Computed values

Crystal & Space group & Functional & Remark & ΔH_mix relative to CdSe (R3m) and CdTe (R3m) [meV per atom] \\
\hline
Cd6TeSe5 & #8 & SCAN+rVV10 & doubtful: it includes the strain energy of another functional's geometry & 9.032 \\